a Ge/Si0.375Ge0.5625Sn0.0625 heterostructure on Ge(001) was studied in HSE06 with spin–orbit coupling, where its band offset CBM(second layer) − CBM(first layer) equals -0.114 eV, its band offset VBM(first layer) − VBM(second layer) equals 0.174 eV, its calculated energy gap of the first layer equals 0.716 eV and its calculated energy gap of the second layer equals 0.775 eV.

GdSi/GaSb(100) was studied in r2SCAN, where its energy per unit interface area equals 0.01 J m⁻².

Within r2SCAN+rVV10, a W(100) contact to 1L-TiS3 (remark: the sheet didn't stay whole) is found to have an unrelaxed W_sep of 5.632 J m⁻², an interlayer distance of 1.803 angstrom, a work function Φ of the contact of 4.188 eV and a ΔE_vac on adding the sheet of 0.700 eV.

Within r2SCAN+rVV10, a CuPd(110) coating on MoO3(100) is found to have an interfacial distance of 1.83 angstrom.

Within r2SCAN+rVV10, tetragonal CdZnTe2(001) [zincblende (100)] on a tetragonal Ba2SnO4(001) substrate is found to have a work of interfacial separation of 0.63 J m⁻², a minimum atom–atom distance between film and substrate of 1.92 angstrom and an interface dipole barrier of 2.67 eV.

a hexagonal WN(10-10) contact to cubic Si(100) was studied in r2SCAN+rVV10 with HSE06 band edges (remark: this method failed a lab check: a barrier's change between two metals on one substrate), where its electron barrier height equals 0.52 eV and its hole barrier height equals 0.60 eV.

cubic FeNi3(111) on a rhombohedral Sb2Te3(0001) substrate was studied in r2SCAN+rVV10 (remark: this method failed a lab check: work of separation), where its work of interfacial separation equals 1.47 J m⁻².

Within r2SCAN+rVV10, Pm-3m TmAu(110) on R-3m GaGeTe(0001) is found to have a minimum atom–atom distance between film and substrate of 2.91 angstrom and an interface dipole barrier of -0.58 eV.

Within r2SCAN+rVV10, I4/mcm Mo5Si3(110) on Pmmn CrSBr(001) (remark: this method failed a lab check: work of separation) is found to have a work of interfacial separation of 0.73 J m⁻².

hexagonal Ta2AlC(0001) on a hexagonal BeO(0001)A substrate was studied in r2SCAN+rVV10 (remark: this method failed a lab check: work of separation), where its work of interfacial separation equals 2.85 J m⁻².

tetragonal SrMoO4(001) grown on tetragonal InGaP2(001) [zincblende (100)] was studied in r2SCAN+rVV10 with HSE06 band edges, where its band offset VBM(film) − VBM(substrate) equals -3.92 eV and its band offset CBM(film) − CBM(substrate) equals -0.52 eV.

the interface between Sn0.8Hf0.2O2 and GaN was studied in r2SCAN with hybrid band edges (remark: a learned potential made the glass), where its valence band offset (barrier for holes) equals 1.169 eV.

Within r2SCAN+rVV10, tetragonal ZnSnP2(100) grown on tetragonal ZnGeAs2(100), fit 2 (remark: not checked against measurements) is found to have a band offset VBM(film) − VBM(substrate) of -0.39 eV and a band offset CBM(film) − CBM(substrate) of 0.30 eV.

Within r2SCAN, MgB2/β-Ga2O3(001) is found to have an energy per unit interface area of -1.55 J m⁻².

Al0.625Ga0.375Sb/AlSb on InAs(001) was studied in HSE06 with spin–orbit coupling, where its band offset CBM(second layer) − CBM(first layer) equals -0.036 eV, its band offset VBM(first layer) − VBM(second layer) equals 0.174 eV, its calculated energy gap of the first layer equals 1.282 eV and its calculated energy gap of the second layer equals 1.419 eV.

Within r2SCAN+rVV10 with HSE06 band edges, cubic LaN(100) grown on tetragonal LaOF(001) is found to have a band offset VBM(film) − VBM(substrate) of 4.13 eV and a band offset CBM(film) − CBM(substrate) of -1.62 eV.